Calculations on the vacancy-vacancy pair (VZn–VZn) in IGZO (InGaZnO4) in P2/m (Ga and Zn ordered in rows, charge -1, spin 1/2, about C1 symmetry, nucleus: In with 6 O at 2.08 to 2.27 Å, 2.27 Å from the atom with the most spin) with r2SCAN on HSE06 geometries (remark: the isotropic part lacks core polarization) yield an isotropic part of the ¹¹⁵In hyperfine interaction of -61.2 MHz and a ¹¹⁵In anisotropic HF coupling A_aniso (A∥ = A_iso + 2A_aniso) of 2.02 MHz. Calculations on F2 adsorbed on fluorinated monoclinic HfO2(001), with 7.6 bridging F per nm² (coverage 0.95 per nm², reacted: split into 2 × F (on Hf), 1 F-F bond opened) with HSE06-D3//r2SCAN+rVV10 (remark: not checked against measurements; one of several forms of this termination; the surface is metastable, as it has a lower form; other products may be lower) yield an energy change on reactive adsorption of the gas-phase molecule (negative if exothermic) of -3.11 eV. With r2SCAN+rVV10, we obtain for a surface O atom (bonded to H and Si, and to Hf of the adsorbate; donating an H bond to O; level with the adsorbate-free surface's top heavy atom) beside the adsorbed product of the step Ge-O-H* + HfCl4 → Ge-O-HfCl3* + HCl (earlier: GeCl4 binds at O-H and loses Cl as HCl, then H2O replaces the grafted group's Cl with OH, releasing HCl (three times)) on OH-terminated α-cristobalite SiO2(101) bearing 4.9 single Si–OH groups per square nanometer (θ = 0.61 nm⁻²) (remark: the product may have lower forms) a length of the O–H bond of 0.98 Å, a length of the O–Si bond of 1.69 Å, a surface–adsorbate O–Hf bond length of 2.25 Å and a hydrogen-bond distance from the donated H to the O acceptor of 2.03 Å.